formula; case; method; remark; log_10 of the elementary rate constant k in s⁻¹ for passage over the barrier at T = 100 °C; log_10 of the elementary rate constant k in s⁻¹ for passage over the barrier at T = 200 °C; log_10 of the elementary rate constant k in s⁻¹ for passage over the barrier at T = 300 °C; log_10 of the elementary rate constant k in s⁻¹ for passage over the barrier at T = 400 °C
OH-terminated amorphous SiO2 (4.1 OH nm⁻²); "reaction O-H* + O-InEt2* → (O)2InEt* + C2H6 (later ligand exchange; following O-H* + InEt3 → O-InEt2* + C2H6; the grafted In is bonded to one O and one OH of the surface), cell area 1.45 nm²"; transition-state theory on HSE06-D3(BJ)//r2SCAN+rVV10 with a CCSD(T) cluster correction; "r2SCAN+rVV10 missed its lab check on barriers; one patch of a glass that a learned potential made"; -4.5; -0.7; 1.7; 3.4